DFT results

Formula, Space group, Functional, Calculated band gap [eV]
rhombohedral Al2As4In5Sb3, No. 160, r2SCAN+SOC, 0.00